Calculated properties

1. PdAu4In2 [#65], neutral In on the Au site (site 2 of 2), 28-atom cell, from the pure elements: MACE-MPA-0 (machine-learned potential) formation energy 0.03 eV
2. Y4Co3Zn [#25], neutral Y vacancy defect (next to 5 Co and 2 Zn), 32-atom cell, from the pure elements: DFT-PBEsol (remark: doubtful: it relaxed to a cell whose proportions differ from the given one's by over 8%) formation energy 3.01 eV
3. Ti4Rh3 [#148], neutral interstitial C atom, 28-atom cell, Rh-rich: DFT-HSE06 (remark: doubtful: it includes the strain energy of another functional's geometry) formation energy -0.69 eV
4. V6WMo [#123], neutral vanadium vacancy defect (site 3 of 3), 32-atom cell, from the pure elements: DFT-r2SCAN formation energy 2.98 eV
5. Sc2CrPt9 [#123], neutral interstitial B atom, 24-atom cell, from the pure elements: DFT-PBEsol formation energy -0.06 eV
6. V3Al [#225], neutral vanadium vacancy defect (next to 8 V), 32-atom cell, V-rich: SCAN+rVV10 (remark: doubtful: it includes the strain energy of another functional's geometry) formation energy 1.77 eV
7. HfNb5C4 [#2], neutral interstitial Hf, 30-atom cell, from the pure elements: r2SCAN+SOC (remark: doubtful: it includes the strain energy of another functional's geometry) formation energy 4.94 eV
8. Ca2AgCu4As3 [#115], neutral Cu on the As site (4-fold site), 30-atom cell, from the pure elements: AM05 (remark: doubtful: it includes the strain energy of another functional's geometry) formation energy 1.44 eV
9. Sc6In2N [#225], neutral interstitial In, 36-atom cell, from the pure elements: DFT-HSE06 (remark: doubtful: it includes the strain energy of another functional's geometry) formation energy 2.81 eV
10. Ga3AlSb4 [#20], neutral Ga vacancy defect (site 2 of 2), 32-atom cell, from the pure elements: r2SCAN+D3(BJ)-ATM (remark: doubtful) formation energy 2.77 eV
11. ScNbPd6 [#123], neutral Nb vacancy defect, 32-atom cell, from the pure elements: DFT (LDA) (remark: doubtful: it includes the strain energy of another functional's geometry) formation energy 2.77 eV
12. Mg2CdZn4O7 [#160], neutral Zn vacancy defect (site 1 of 4), 42-atom cell, from the pure elements: rMS-RPBEl (remark: doubtful: it includes the strain energy of another functional's geometry) formation energy 5.32 eV